First-principles data

PBEsol + Boltzmann transport with a constant relaxation time run on CsCu4Se3 [P4/mmm], r2SCAN structure (remark: the same calculation in r2SCAN missed its lab check on Hall coefficients for a constant mean free path; so anisotropic that a polycrystal's value can lie far from the mean) finished: low-field Hall coefficient R0 for H ∥ a at T = 295 K = 8.64 ×10⁻¹⁰ m³/C, ordinary Hall coefficient R0 in the low-field limit (T = 295 K, H ∥ c, negative for electrons) = 3.66 ×10⁻¹⁰ m³/C, orientationally averaged weak-field ordinary Hall coefficient at 295 K = 6.98 ×10⁻¹⁰ m³/C
r2SCAN + spin-orbit coupling + Boltzmann transport with a constant mean free path run on YPdPb [P-62m], r2SCAN structure (remark: the same calculation in r2SCAN missed its lab check; so anisotropic that a polycrystal's value can lie far from the mean) finished: low-field Hall coefficient R0 for H ∥ a at T = 295 K = -1.53 ×10⁻¹⁰ m³/C, ordinary Hall coefficient R0 in the low-field limit (T = 295 K, H ∥ c, negative for electrons) = 19.9 ×10⁻¹⁰ m³/C, orientationally averaged weak-field ordinary Hall coefficient at 295 K = 5.63 ×10⁻¹⁰ m³/C
PBEsol + Boltzmann transport with a constant mean free path run on AlB2-type MgB2 [P6/mmm], r2SCAN structure (remark: the same calculation in r2SCAN missed its lab check) finished: low-field Hall coefficient R0 for H ∥ a at T = 295 K = 0.009 ×10⁻¹⁰ m³/C, ordinary Hall coefficient R0 in the low-field limit (T = 295 K, H ∥ c, negative for electrons) = 2.71 ×10⁻¹⁰ m³/C, orientationally averaged weak-field ordinary Hall coefficient at 295 K = 0.910 ×10⁻¹⁰ m³/C
PBEsol + Boltzmann transport with a constant relaxation time run on CaCu5-type LaCu5, cell and coordinates from the r²SCAN meta-GGA (remark: the same calculation in r2SCAN missed its lab check on Hall coefficients for a constant mean free path; a component's sign depends on the scattering that is assumed; so anisotropic that a polycrystal's value can lie far from the mean) finished: low-field Hall coefficient R0 for H ∥ a at T = 295 K = 0.583 ×10⁻¹⁰ m³/C, ordinary Hall coefficient R0 in the low-field limit (T = 295 K, H ∥ c, negative for electrons) = -9.79 ×10⁻¹⁰ m³/C, orientationally averaged weak-field ordinary Hall coefficient at 295 K = -2.87 ×10⁻¹⁰ m³/C
r2SCAN + spin-orbit coupling + Boltzmann transport with a constant relaxation time run on La3Pt4Zn4 [Immm], r2SCAN structure, axes a < b < c (remark: the same calculation in r2SCAN missed its lab check on Hall coefficients for a constant mean free path; the mean Hall coefficient's sign depends on the scattering that is assumed; so anisotropic that a polycrystal's value can lie far from the mean) finished: low-field Hall coefficient R0 for H ∥ a at T = 295 K = 7.97 ×10⁻¹⁰ m³/C, 295 K ordinary Hall coeff. (low field, B along b, − for electrons, + for holes) = 2.09 ×10⁻¹⁰ m³/C, ordinary Hall coefficient R0 in the low-field limit (T = 295 K, H ∥ c, negative for electrons) = 0.625 ×10⁻¹⁰ m³/C, orientationally averaged weak-field ordinary Hall coefficient at 295 K = 3.56 ×10⁻¹⁰ m³/C
LAK + Boltzmann transport with a constant relaxation time run on Li4La3Ge4 [Immm, #71], relaxed using the r2SCAN functional, a the shortest axis and c the longest (remark: the same calculation in r2SCAN missed its lab check on Hall coefficients for a constant mean free path; so anisotropic that a polycrystal's value can lie far from the mean) finished: low-field Hall coefficient R0 for H ∥ a at T = 295 K = -4.76 ×10⁻¹⁰ m³/C, 295 K ordinary Hall coeff. (low field, B along b, − for electrons, + for holes) = 7.17 ×10⁻¹⁰ m³/C, ordinary Hall coefficient R0 in the low-field limit (T = 295 K, H ∥ c, negative for electrons) = 16.7 ×10⁻¹⁰ m³/C, orientationally averaged weak-field ordinary Hall coefficient at 295 K = 6.37 ×10⁻¹⁰ m³/C
r2SCAN + spin-orbit coupling + Boltzmann transport with a constant relaxation time run on CaZn2Ge2 [I4/mmm], r2SCAN structure (remark: the same calculation in r2SCAN missed its lab check on Hall coefficients for a constant mean free path; a component's sign depends on the scattering that is assumed) finished: low-field Hall coefficient R0 for H ∥ a at T = 295 K = 6.35 ×10⁻¹⁰ m³/C, ordinary Hall coefficient R0 in the low-field limit (T = 295 K, H ∥ c, negative for electrons) = 2.14 ×10⁻¹⁰ m³/C, orientationally averaged weak-field ordinary Hall coefficient at 295 K = 4.95 ×10⁻¹⁰ m³/C
PBEsol + Boltzmann transport with a constant mean free path run on La3Ni3Zn [Cmcm, #63], relaxed using the r2SCAN functional, a the shortest axis and c the longest (remark: the same calculation in r2SCAN missed its lab check; a component's sign depends on the scattering that is assumed) finished: low-field Hall coefficient R0 for H ∥ a at T = 295 K = -4.32 ×10⁻¹⁰ m³/C, 295 K ordinary Hall coeff. (low field, B along b, − for electrons, + for holes) = 0.393 ×10⁻¹⁰ m³/C, ordinary Hall coefficient R0 in the low-field limit (T = 295 K, H ∥ c, negative for electrons) = -2.22 ×10⁻¹⁰ m³/C, orientationally averaged weak-field ordinary Hall coefficient at 295 K = -2.05 ×10⁻¹⁰ m³/C
HSE06 + Boltzmann transport with a constant relaxation time run on cubic Laves phase YPt2, cell and coordinates from the r²SCAN meta-GGA (remark: the same calculation in r2SCAN missed its lab check on Hall coefficients for a constant mean free path) finished: low-field ordinary Hall constant at 295 K (positive if hole-like) = 7.27 ×10⁻¹⁰ m³/C
PBEsol + Boltzmann transport with a constant mean free path run on KNb4O6 [P4/mmm, #123], cell and coordinates from the r²SCAN meta-GGA (remark: the same calculation in r2SCAN missed its lab check) finished: low-field Hall coefficient R0 for H ∥ a at T = 295 K = 1.53 ×10⁻¹⁰ m³/C, ordinary Hall coefficient R0 in the low-field limit (T = 295 K, H ∥ c, negative for electrons) = 2.05 ×10⁻¹⁰ m³/C, orientationally averaged weak-field ordinary Hall coefficient at 295 K = 1.70 ×10⁻¹⁰ m³/C
PBEsol + Boltzmann transport with a constant relaxation time run on K2Mg5Sn3 [I4/mmm], r2SCAN structure (remark: the same calculation in r2SCAN missed its lab check on Hall coefficients for a constant mean free path; a component's sign depends on the scattering that is assumed; so anisotropic that a polycrystal's value can lie far from the mean; numerically unsure, as it hardly conducts in one direction) finished: low-field Hall coefficient R0 for H ∥ a at T = 295 K = -9.84 ×10⁻¹⁰ m³/C, ordinary Hall coefficient R0 in the low-field limit (T = 295 K, H ∥ c, negative for electrons) = 24.7 ×10⁻¹⁰ m³/C, orientationally averaged weak-field ordinary Hall coefficient at 295 K = 1.66 ×10⁻¹⁰ m³/C
PBEsol + Boltzmann transport with a constant mean free path run on BaNb7O9 [P4/mmm, #123], cell and coordinates from the r²SCAN meta-GGA (remark: the same calculation in r2SCAN missed its lab check; so anisotropic that a polycrystal's value can lie far from the mean) finished: low-field Hall coefficient R0 for H ∥ a at T = 295 K = 2.60 ×10⁻¹⁰ m³/C, ordinary Hall coefficient R0 in the low-field limit (T = 295 K, H ∥ c, negative for electrons) = -4.04 ×10⁻¹⁰ m³/C, orientationally averaged weak-field ordinary Hall coefficient at 295 K = 0.390 ×10⁻¹⁰ m³/C
HSE06 + Boltzmann transport with a constant relaxation time run on Pt2Te3 [R-3m, #166], cell and coordinates from the r²SCAN meta-GGA (remark: the same calculation in r2SCAN missed its lab check on Hall coefficients for a constant mean free path; without dispersion, so weakly bound layers or chains may lie too far apart; so anisotropic that a polycrystal's value can lie far from the mean) finished: low-field Hall coefficient R0 for H ∥ a at T = 295 K = 9.94 ×10⁻¹⁰ m³/C, ordinary Hall coefficient R0 in the low-field limit (T = 295 K, H ∥ c, negative for electrons) = 8.45 ×10⁻¹⁰ m³/C, orientationally averaged weak-field ordinary Hall coefficient at 295 K = 9.44 ×10⁻¹⁰ m³/C
HSE06 + Boltzmann transport with a constant mean free path run on SrAs3 [C2/m], r2SCAN structure, axes c < b < a (remark: the same calculation in r2SCAN missed its lab check; without dispersion, so weakly bound layers or chains may lie too far apart; its Fermi surface is small, so slight doping could change this greatly; this method found a gap on its coarse mesh, which may be false; the mean Hall coefficient's sign depends on the scattering that is assumed; so anisotropic that a polycrystal's value can lie far from the mean) finished: orientationally averaged weak-field ordinary Hall coefficient at 295 K = -405 ×10⁻¹⁰ m³/C
LAK + Boltzmann transport with a constant mean free path run on HfSiTe [P4/nmm], r2SCAN structure (remark: the same calculation in r2SCAN missed its lab check; without dispersion, so weakly bound layers or chains may lie too far apart; so anisotropic that a polycrystal's value can lie far from the mean) finished: low-field Hall coefficient R0 for H ∥ a at T = 295 K = -9.10 ×10⁻¹⁰ m³/C, ordinary Hall coefficient R0 in the low-field limit (T = 295 K, H ∥ c, negative for electrons) = 0.512 ×10⁻¹⁰ m³/C, orientationally averaged weak-field ordinary Hall coefficient at 295 K = -5.90 ×10⁻¹⁰ m³/C
HSE06 + Boltzmann transport with a constant mean free path run on Zr3Al3C5 [P63/mmc], r2SCAN structure (remark: the same calculation in r2SCAN missed its lab check; so anisotropic that a polycrystal's value can lie far from the mean; numerically unsure, as it hardly conducts in one direction) finished: low-field Hall coefficient R0 for H ∥ a at T = 295 K = -4.60 ×10⁻¹⁰ m³/C, ordinary Hall coefficient R0 in the low-field limit (T = 295 K, H ∥ c, negative for electrons) = -6.43 ×10⁻¹⁰ m³/C, orientationally averaged weak-field ordinary Hall coefficient at 295 K = -5.21 ×10⁻¹⁰ m³/C
HSE06 + Boltzmann transport with a constant relaxation time run on PbTa3S6 [P6_3/mcm, #193], cell and coordinates from the r²SCAN meta-GGA (remark: the same calculation in r2SCAN missed its lab check on Hall coefficients for a constant mean free path; so anisotropic that a polycrystal's value can lie far from the mean) finished: low-field Hall coefficient R0 for H ∥ a at T = 295 K = 6.85 ×10⁻¹⁰ m³/C, ordinary Hall coefficient R0 in the low-field limit (T = 295 K, H ∥ c, negative for electrons) = 14.9 ×10⁻¹⁰ m³/C, orientationally averaged weak-field ordinary Hall coefficient at 295 K = 9.54 ×10⁻¹⁰ m³/C
PBEsol + Boltzmann transport with a constant relaxation time run on orthorhombic CuSe, relaxed using the r2SCAN functional, a the shortest axis and c the longest (remark: the same calculation in r2SCAN missed its lab check on Hall coefficients for a constant mean free path; a component's sign depends on the scattering that is assumed; so anisotropic that a polycrystal's value can lie far from the mean) finished: low-field Hall coefficient R0 for H ∥ a at T = 295 K = -0.908 ×10⁻¹⁰ m³/C, 295 K ordinary Hall coeff. (low field, B along b, − for electrons, + for holes) = 6.81 ×10⁻¹⁰ m³/C, ordinary Hall coefficient R0 in the low-field limit (T = 295 K, H ∥ c, negative for electrons) = 7.97 ×10⁻¹⁰ m³/C, orientationally averaged weak-field ordinary Hall coefficient at 295 K = 4.62 ×10⁻¹⁰ m³/C
PBEsol + Boltzmann transport with a constant relaxation time run on Sr3Sn5 [Cmcm, #63], r²SCAN meta-GGA geometry, axes labelled c, a, b from longest to shortest (remark: the same calculation in r2SCAN missed its lab check on Hall coefficients for a constant mean free path) finished: low-field Hall coefficient R0 for H ∥ a at T = 295 K = 2.66 ×10⁻¹⁰ m³/C, 295 K ordinary Hall coeff. (low field, B along b, − for electrons, + for holes) = 0.654 ×10⁻¹⁰ m³/C, ordinary Hall coefficient R0 in the low-field limit (T = 295 K, H ∥ c, negative for electrons) = -1.53 ×10⁻¹⁰ m³/C, orientationally averaged weak-field ordinary Hall coefficient at 295 K = 0.595 ×10⁻¹⁰ m³/C
LAK + Boltzmann transport with a constant mean free path run on Ca2Pt2Ge [C2/c, #15], structure optimized with r2SCAN, axes chosen so that a > c > b (remark: the same calculation in r2SCAN missed its lab check; the mean Hall coefficient's sign depends on the scattering that is assumed; so anisotropic that a polycrystal's value can lie far from the mean) finished: orientationally averaged weak-field ordinary Hall coefficient at 295 K = 0.085 ×10⁻¹⁰ m³/C
HSE06 + Boltzmann transport with a constant relaxation time run on antiperovskite Sc3PbB, cell and coordinates from the r²SCAN meta-GGA (remark: the same calculation in r2SCAN missed its lab check on Hall coefficients for a constant mean free path; the mean Hall coefficient's sign depends on the scattering that is assumed) finished: low-field ordinary Hall constant at 295 K (positive if hole-like) = -43.3 ×10⁻¹⁰ m³/C
HSE06 + Boltzmann transport with a constant mean free path run on SrPd4B [Pnma, #62], r²SCAN meta-GGA geometry, axes labelled c, a, b from longest to shortest (remark: the same calculation in r2SCAN missed its lab check; the mean Hall coefficient's sign depends on the scattering that is assumed; so anisotropic that a polycrystal's value can lie far from the mean) finished: low-field Hall coefficient R0 for H ∥ a at T = 295 K = 7.72 ×10⁻¹⁰ m³/C, 295 K ordinary Hall coeff. (low field, B along b, − for electrons, + for holes) = -1.39 ×10⁻¹⁰ m³/C, ordinary Hall coefficient R0 in the low-field limit (T = 295 K, H ∥ c, negative for electrons) = -7.51 ×10⁻¹⁰ m³/C, orientationally averaged weak-field ordinary Hall coefficient at 295 K = -0.394 ×10⁻¹⁰ m³/C
LAK + Boltzmann transport with a constant mean free path run on rock-salt SnP [Fm-3m, #225], cell and coordinates from the r²SCAN meta-GGA (remark: the same calculation in r2SCAN missed its lab check) finished: low-field ordinary Hall constant at 295 K (positive if hole-like) = -2.42 ×10⁻¹⁰ m³/C
r2SCAN + Boltzmann transport with a constant relaxation time run on YPtGe [Pnma, #62], r²SCAN meta-GGA geometry, axes labelled c, a, b from longest to shortest (remark: this method missed its lab check on Hall coefficients for a constant mean free path; a component's sign depends on the scattering that is assumed; so anisotropic that a polycrystal's value can lie far from the mean) finished: low-field Hall coefficient R0 for H ∥ a at T = 295 K = 7.75 ×10⁻¹⁰ m³/C, 295 K ordinary Hall coeff. (low field, B along b, − for electrons, + for holes) = 1.20 ×10⁻¹⁰ m³/C, ordinary Hall coefficient R0 in the low-field limit (T = 295 K, H ∥ c, negative for electrons) = 4.04 ×10⁻¹⁰ m³/C, orientationally averaged weak-field ordinary Hall coefficient at 295 K = 4.33 ×10⁻¹⁰ m³/C
r2SCAN + Boltzmann transport with a constant relaxation time run on LiPdIn2 [Fm-3m, #225], cell and coordinates from the r²SCAN meta-GGA (remark: this method missed its lab check on Hall coefficients for a constant mean free path) finished: low-field ordinary Hall constant at 295 K (positive if hole-like) = 1.70 ×10⁻¹⁰ m³/C
HSE06 + Boltzmann transport with a constant mean free path run on La2NiGa10 [I4/mmm, #139], cell and coordinates from the r²SCAN meta-GGA (remark: the same calculation in r2SCAN missed its lab check; a component's sign depends on the scattering that is assumed; so anisotropic that a polycrystal's value can lie far from the mean) finished: low-field Hall coefficient R0 for H ∥ a at T = 295 K = 13.5 ×10⁻¹⁰ m³/C, ordinary Hall coefficient R0 in the low-field limit (T = 295 K, H ∥ c, negative for electrons) = 1.03 ×10⁻¹⁰ m³/C, orientationally averaged weak-field ordinary Hall coefficient at 295 K = 9.34 ×10⁻¹⁰ m³/C
r2SCAN + Boltzmann transport with a constant mean free path run on Sr2Pd [Pnma], r2SCAN structure, axes b < a < c (remark: this method missed its lab check; the bands' parts of the mean Hall coefficient nearly cancel, so unequal scattering could change even its sign) finished: low-field Hall coefficient R0 for H ∥ a at T = 295 K = -2.91 ×10⁻¹⁰ m³/C, 295 K ordinary Hall coeff. (low field, B along b, − for electrons, + for holes) = -5.63 ×10⁻¹⁰ m³/C, ordinary Hall coefficient R0 in the low-field limit (T = 295 K, H ∥ c, negative for electrons) = -22.4 ×10⁻¹⁰ m³/C, orientationally averaged weak-field ordinary Hall coefficient at 295 K = -10.3 ×10⁻¹⁰ m³/C
r2SCAN + Boltzmann transport with a constant mean free path run on Re3B [Cmcm, #63], r2SCAN-optimized geometry with lattice parameters a < c < b (remark: this method missed its lab check; so anisotropic that a polycrystal's value can lie far from the mean) finished: low-field Hall coefficient R0 for H ∥ a at T = 295 K = -2.26 ×10⁻¹⁰ m³/C, 295 K ordinary Hall coeff. (low field, B along b, − for electrons, + for holes) = -0.009 ×10⁻¹⁰ m³/C, ordinary Hall coefficient R0 in the low-field limit (T = 295 K, H ∥ c, negative for electrons) = -1.52 ×10⁻¹⁰ m³/C, orientationally averaged weak-field ordinary Hall coefficient at 295 K = -1.26 ×10⁻¹⁰ m³/C
r2SCAN + Boltzmann transport with electron-phonon scattering run on Heusler YAg2In (remark: this method missed its lab check on Hall coefficients for a constant mean free path; may not be converged) finished: low-field ordinary Hall constant at 295 K (positive if hole-like) = 0.089 ×10⁻¹⁰ m³/C, lattice-scattering-limited Hall mobility at 295 K = 0.43 cm²/(V s)
r2SCAN + Boltzmann transport with electron-phonon scattering run on Ag2ScAl [Fm-3m, #225] (remark: this method missed its lab check on Hall coefficients for a constant mean free path) finished: low-field ordinary Hall constant at 295 K (positive if hole-like) = 0.662 ×10⁻¹⁰ m³/C, lattice-scattering-limited Hall mobility at 295 K = 3.8 cm²/(V s)
PBEsol + Boltzmann transport with a constant relaxation time run on Lu5Pt3 [P6_3/mcm, #193], cell and coordinates from the r²SCAN meta-GGA (remark: the same calculation in r2SCAN missed its lab check on Hall coefficients for a constant mean free path; a component's sign depends on the scattering that is assumed) finished: low-field Hall coefficient R0 for H ∥ a at T = 295 K = 2.33 ×10⁻¹⁰ m³/C, ordinary Hall coefficient R0 in the low-field limit (T = 295 K, H ∥ c, negative for electrons) = 0.848 ×10⁻¹⁰ m³/C, orientationally averaged weak-field ordinary Hall coefficient at 295 K = 1.83 ×10⁻¹⁰ m³/C
PBEsol + Boltzmann transport with a constant relaxation time run on AgCd [Pm-3m, #221], cell and coordinates from the r²SCAN meta-GGA (remark: the same calculation in r2SCAN missed its lab check on Hall coefficients for a constant mean free path; the lattice has imaginary phonons at 295 K in one or more functionals; the mean Hall coefficient's sign depends on the scattering that is assumed) finished: low-field ordinary Hall constant at 295 K (positive if hole-like) = -0.074 ×10⁻¹⁰ m³/C